AuAlGeSe4 (I-4) by r²SCAN -> conduction-band effective mass 0.16 mₑ